First-principles data

| compound | space group | system | method | remark | result |
|---|---|---|---|---|---|
| Ge5SiC | Imm2 | point defect In_Ge (site 7 of 10), doped with 10% indium | GFN1-xTB (tight binding) | - | electronic density of states near the Fermi level (within about 0.4 eV) 0.174 states/eV per atom |
| Hf2NbC3 | I4/mmm | - | GGA-PBEsol | - | C33 621.4 GPa; C44 187.1 GPa; Poisson's ratio (Voigt–Reuss–Hill average) 0.197; longitudinal sound velocity v_l (polycrystalline) 6.986 km/s; speed of sound (shear waves, polycrystal) 4.291 km/s; θ_D from the mean sound velocity 619.8 K |
| TlCdSbBr6 | P312 | (11-20) surface, 3.6 Å film | MACE-MPA-0+D3(BJ) (machine-learned potential) | - | surface energy γ 0.21 J m⁻² |
| HfIrRhSn | I-4m2 | - | vdW-DF3-opt1 | - | formation enthalpy -0.74 eV atom⁻¹ |
| NiI3 | R-3 | 2D sheet, layer count 2 | HSE06+D3(BJ) | - | workfunction 6.20 eV |
| Co2Pd2Ni | R3m | (11-20) facet, 5.2 Å thin film | PET-OMat-S (machine-learned potential) | - | surface energy γ 1.75 J m⁻² |
| YCu2As2 | P-3m1 | (11-20) facet, 8.1 Å thin film | r²SCAN | - | workfunction 4.42 eV |
| TeSeF | P-1 | As substituting for Se, 1 in 12 | HSE06+D3(BJ) | - | theoretical ε(lowest unoccupied) − ε(highest occupied) 0.000 eV |
| ScZrSi | P4/nmm | (100) surface, 4.0 Å film | WC | - | workfunction 2.38 eV |
| Y2Co4Si3P | P4mm | neutral point defect Vac_Si (site 3 of 3), 40 atoms per supercell | HSE | - | electronic density of states near the Fermi level (within about 0.4 eV) 0.330 states/eV per atom; cell spin magnetic moment 11.04 μB; largest atomic spin magnetic moment 1.596 μB |
| Hf2TaNbGe2 | Immm | point defect Sc_Hf, 1 out of 10 | GGA-PBEsol | - | electronic density of states near the Fermi level (within about 0.4 eV) 0.528 states/eV per atom |
| ScSb3Se4Te2 | P1 | - | rVV10 | - | theoretical largest spacing between adjacent energy levels near the Fermi level 0.569 eV; theoretical ε(lowest unoccupied) − ε(highest occupied) 0.569 eV |
| Ba3YFe2O9 | P-3m1 | neutral point defect Ba_i, 30 atoms per supercell | TASK | - | electronic density of states near the Fermi level (within about 0.4 eV) 0.060 states/eV per atom; spin polarisation in the vicinity of the Fermi level 81.72 %; cell spin magnetic moment 16 μB; largest atomic spin magnetic moment 3.945 μB |
| CsMg2Cd2As3 | Pmmm | point defect Ga_Cd, 1 out of 8 | MACE-MPA-0 (machine-learned potential) | - | substitution energy E_sub 0.15 eV |
| NaCaCoH6 | F-43m | - | GGA-PBEsol | - | bulk modulus K 47 GPa |
| MoWCo3Pt4 | Cm | - | PET-OMat-S (machine-learned potential) | - | G_Hill 107.3 GPa; Young's modulus (Voigt–Reuss–Hill average) 279.5 GPa; highest Γ-point phonon frequency of the simulation cell 226.1 cm-1; excess enthalpy over a mechanical mixture of C2/m W2Co3Pt4 and C2/m Mo2Co3Pt4 0.094 meV per atom; Poisson's ratio (Voigt–Reuss–Hill average) 0.303; longitudinal sound velocity v_l (polycrystalline) 4.813 km/s |
| LaCoZn | P-62m | (10-10) facet, 6.1 Å thin film | optPBE-vdW | doubtful | electronic density of states near the Fermi level (within about 0.2 eV) 0.725 states/eV per atom |
| Zr2Pt2SnSi | R3m | - | MACE-MPA-0 (machine-learned potential) | - | mean atomic volume 20.5 Å³ per atom |
| TiCl2 | Fmm2 | sheet, 1 layer | HSE06+D3 | - | conduction band minimum below the vacuum level 2.99 eV |
| PdF5 | C2/c | neutral point defect H_i, 36-atom supercell, Pd-rich conditions | rVV10 | - | defect formation enthalpy ΔH_f -2.90 eV |
| NbSe2IBr | P-1 | point defect S_I, 1 out of 6 | MACE-MPA-0 (machine-learned potential) | doubtful: it includes the strain energy of another functional's geometry | substitution energy E_sub 0.56 eV |
| Cs2AgBiCl6 | I4/m | - | SG4 | doubtful | hole effective mass m_h* harmonically averaged over directions 0.407 m_e |
| Ti6SnPb | F4_132 | - | HSE | doubtful: it includes the strain energy of another functional's geometry | formation enthalpy -0.20 eV atom⁻¹ |
| Pd4Ni2Ge2Si | Amm2 | (0 1 0) facet, 16.3 Å thin film | HSE | - | workfunction 4.60 eV |